DFT results

Formula  Space group  System  Theory  Remark  Computed E_gap [eV]  lab value
cubic K2ReBr6  -  -  HSE06  not the ground state  2.40  -
Pb3O4(100) slab  Pbam  t_film = 10.2 Å  HISS  -  2.79  bulk Pb3O4 (P42/mbc): band gap = 2.1 eV (diffuse reflectance spectroscopy)
ZrTi2Nb2N5(110) slab  I4mm  t_film = 4.4 Å  HSEsol  -  0.00  -
HfZr2CoNi2Al3  Amm2  -  HSE06  -  0.00  -
Mg4NiCu2  R-3m  -  HSE06  -  0.00  -
Pb5SnSe6  Amm2  free-standing 2D crystal, 2L  HSE06  -  1.44  -
Sc3Co2RhPt6  C2/m  -  r2SCAN  -  0.00  -
RhAu2Zn3(110) slab  P4/mmm  t_film = 4.3 Å  r2SCAN  -  0.00  -
Au3Zn  P-6m2  -  HSEsol  -  0.00  -
Cu2SnSSe2(110) slab  Cmc21  t_film = 11.8 Å  PBEsol  -  0.22  -
La3CuO6  -  film with its surfaces parallel to the (110) planes, ≈10-Å-thick layer with the outermost O substituted by S, indices in the ordered crystal's lattice basis  r2SCAN  -  0.59  -
Ni3Cu2Ga(010) slab  Cmmm  t_film = 10.9 Å  r2SCAN+rVV10  -  0.00  -
Ba3Sr5Ca2Zn2  Imm2  -  HISS  -  0.00  -
CaAg2Ga(100) slab  Pnma  t_film = 7.7 Å  r2SCAN  -  0.00  -
Ba3Sr2Pt(010) slab  Immm  t_film = 12.3 Å  HSE06  -  0.00  -
Ir3Rh3Pt(10-11) slab  R-3  t_film = 11.2 Å  HSE06  -  0.00  -